1. c-boron nitride: PET-OMAD-S (machine-learned potential) orientation-averaged phonon thermal conductivity at 300 K 833.9 W m⁻¹ K⁻¹, average κL at 300 K (isotopically pure) 1590 W m⁻¹ K⁻¹; vs expt.: thermal conductivity = 740 W/(m K) (cubic, 296 K)
2. W2NbCN2 (P3m1): PET-OMat-S (machine-learned potential) bulk modulus 340 GPa
3. Sr3Ga3SiGe2H3 (R3): DFT (LDA) average volume per atom 17.7 A^3/atom
4. AlBAs2 (R3m), -2.25% biaxial strain in the (0001) plane: DFT-PBEsol bulk modulus 101 GPa